Crystal  System  Method  Remark  Harmonic O-H stretching frequency [cm^-1]  R_O-H [angstrom]  q$_{Bader}$(H) [e]
interstitial H in amorphous In-Ga-Zn oxide (In:Ga:Zn = 1:2:1)  charge +1, as a hydroxyl whose O is bonded to Zn at 2.01 Å, In at 2.23 Å, In at 2.34 Å, with the next O 1.68 Å from H  r2SCAN meta-GGA  a learned potential made the glass; this method's wavenumbers just missed their lab check  3094  0.997  0.61
amorphous indium zinc oxide (In:Zn = 2:1 in atomic ratio) with interstitial hydrogen  charge +1, as a hydroxyl whose O is bonded to Zn at 1.99 Å, In at 2.15 Å, Zn at 2.32 Å, with the next O 1.71 Å from H  r2SCAN meta-GGA  a learned potential made the glass; this method's wavenumbers just missed their lab check  3289  0.987  0.61
interstitial H in a-InGaZnO$_4$ at a reduced density of 4.75 g/cm³  charge +1, as a hydroxyl whose O is bonded to Zn at 2.02 Å, Zn at 2.12 Å, In at 2.15 Å, with the next O 1.92 Å from H  r2SCAN meta-GGA  a learned potential made the glass; this method's wavenumbers just missed their lab check  3486  0.978  0.59
interstitial H in non-crystalline Ga$_2$O$_3$  charge +1, as a hydroxyl whose O is bonded to Ga at 1.90 Å, Ga at 2.01 Å, with the next O 2.17 Å from H  r2SCAN meta-GGA  a learned potential made the glass; this method's wavenumbers just missed their lab check  3671  0.969  0.59
interstitial H in amorphous In-Ga-Zn oxide (In:Ga:Zn = 1:3:6)  charge -1, as a hydroxyl whose O is bonded to Zn at 1.98 Å, Ga at 2.02 Å, with the next O 2.43 Å from H  r2SCAN meta-GGA  a learned potential made the glass; this method's wavenumbers just missed their lab check  3721  0.964  0.54
amorphous gallium zinc oxide (Ga:Zn = 5:1 in atomic ratio) with interstitial hydrogen  charge +1, as a hydroxyl whose O is bonded to Ga at 1.90 Å, Zn at 1.97 Å, with the next O 1.47 Å from H  r2SCAN meta-GGA  a learned potential made the glass; this method's wavenumbers just missed their lab check  2456  1.032  0.64
hydrogen interstitial defect in amorphous In-Ga-Zn oxide of metal composition In:Ga:Zn = 3:2:1  charge +1, as a hydroxyl whose O is bonded to Ga at 1.85 Å, Zn at 2.18 Å, with the next O 2.4 Å from H  r2SCAN meta-GGA  a learned potential made the glass; this method's wavenumbers just missed their lab check  3658  0.972  0.61
hydrogen interstitial defect in amorphous In-Ga-Zn oxide of metal composition In:Ga:Zn = 2:1:1  charge +1, as a hydroxyl whose O is bonded to Zn at 1.99 Å, In at 2.10 Å, Zn at 2.32 Å, with the next O 1.65 Å from H  r2SCAN meta-GGA  a learned potential made the glass; this method's wavenumbers just missed their lab check  3051  0.997  0.61
hydrogen interstitial defect in amorphous In-Ga-Zn oxide of metal composition In:Ga:Zn = 1:1:2  charge -1, as a hydroxyl whose O is bonded to Zn at 1.98 Å, In at 2.24 Å, In at 2.39 Å, with the next O 2.42 Å from H  r2SCAN meta-GGA  a learned potential made the glass; this method's wavenumbers just missed their lab check  3697  0.968  0.55
interstitial H in amorphous Ga-Zn oxide (Ga:Zn = 2:1)  charge +1, as a hydroxyl whose O is bonded to Ga at 1.91 Å, Zn at 1.93 Å, with the next O 1.72 Å from H  r2SCAN meta-GGA  a learned potential made the glass; this method's wavenumbers just missed their lab check  3310  0.984  0.61
amorphous gallium zinc oxide (Ga:Zn = 1:2 in atomic ratio) with interstitial hydrogen  charge -1, as a hydroxyl whose O is bonded to Ga at 1.85 Å, Zn at 2.00 Å, with the next O 1.86 Å from H  r2SCAN meta-GGA  a learned potential made the glass; this method's wavenumbers just missed their lab check  3406  0.981  0.60
hydrogen interstitial defect in amorphous In-Ga-Zn oxide of metal composition In:Ga:Zn = 3:1:2  charge -1, as a hydroxyl whose O is bonded to Zn at 1.99 Å, Zn at 2.04 Å, In at 2.40 Å, with the next O 1.72 Å from H  r2SCAN meta-GGA  a learned potential made the glass; this method's wavenumbers just missed their lab check  3125  0.995  0.61
interstitial H in amorphous In-Zn oxide (In:Zn = 5:1)  charge +1, as a hydroxyl whose O is bonded to In at 2.16 Å, In at 2.25 Å, with the next O 1.88 Å from H  r2SCAN meta-GGA  a learned potential made the glass; this method's wavenumbers just missed their lab check  3434  0.981  0.58
hydrogen interstitial defect in amorphous In-Ga-Zn oxide of metal composition In:Ga:Zn = 1:4:1  charge +1, as a hydroxyl whose O is bonded to Ga at 2.03 Å, In at 2.22 Å, In at 2.23 Å, with the next O 2.13 Å from H  r2SCAN meta-GGA  a learned potential made the glass; this method's wavenumbers just missed their lab check  3761  0.963  0.58
interstitial H in non-crystalline In$_2$O$_3$  charge +1, as a hydroxyl whose O is bonded to In at 2.18 Å, In at 2.23 Å, In at 2.36 Å, with the next O 2.04 Å from H  r2SCAN meta-GGA  a learned potential made the glass; this method's wavenumbers just missed their lab check  3396  0.984  0.60
amorphous indium gallium oxide (In:Ga = 1:2 in atomic ratio) with interstitial hydrogen  charge +1, as a hydroxyl whose O is bonded to Ga at 1.87 Å, Ga at 2.20 Å, Ga at 2.31 Å, with the next O 1.63 Å from H  r2SCAN meta-GGA  a learned potential made the glass; this method's wavenumbers just missed their lab check  2891  1.008  0.62